rev-vdW-DF2 predicts that the band of the O-H stretch of hydrogen-bonded OH bonded to Hf (one mode per cell) at the reacting site after the step O-Hf(C5H5)(NMe2)(OH)* + H2O → O-Hf(C5H5)(OH)2* + HNMe2 (earlier: HfCp(NMe2)3 binds at O-H and loses NMe2 as HNMe2, then H2O replaces the grafted group's NMe2 with OH, releasing HNMe2) on α-cristobalite SiO2(101) slab bearing 4.9 single silanols (≡Si-OH) per square nanometer of surface (1.6 nm² supercell) (remark: not checked against measurements; the product may have lower forms) has an infrared intensity (per cell, field normal to the surface) of 67 km/mol.